Compound	Case	Method	Remark	Solution energy (taking up bixbyite Dy2O3 and giving off monoclinic HfO2) [eV per Dy]
free-standing ($\bar{1}$11) slab of monoclinic (P21/c) HfO$_2$ with 6 cation layers	unpassivated, 44 Å² surface cell containing 2 Dy_Hf and 1 oxygen vacancy, dopants mid-slab	one-shot HSE06 on r2SCAN+rVV10 orbitals and geometries	not checked against measurements	0.770